Computed values

r2SCAN run on low-density a-InGaZnO4 (ρ = 5.53 g/cm³), O atom (bonded to 2 In, 1 Ga and 1 Zn; 3.44 Å from the defect) at interstitial H (charge +1; as a hydroxyl; nearest metals Zn at 2.3 Å, Ga at 2.4 Å, Zn at 2.8 Å, Zn at 2.9 Å and Zn at 3.1 Å) (remark: not checked against measurements; a learned potential made the glass; without the cell's charged background, about 0.2 eV higher per unit of positive charge; with the core hole its sign may differ) finished: initial-state oxygen 1s core-electron binding energy minus its mean value in the film without defects = 0.13 eV, change in the atom's initial-state O 1s binding energy on introducing the defect = 0.32 eV